Task: estimate the r2SCAN+rVV10 result for the band of the O-C stretch of CH3 bonded to O (the 3rd highest in wavenumber of 3 such; one mode per cell) at the reacting site before the step O-Hf(OMe)3* → O-HfH(OMe)2* + H2C=O (earlier: Hf(OMe)4 monomer binds at O-H and loses OMe as MeOH) on low-cristobalite SiO2(101) (single-silanol coverage: 4.9 nm⁻²) (slab model with a cell area of 1.6 nm²) (remark: not checked against measurements).
Answer: out-of-plane IR intensity per cell 0.6 km/mol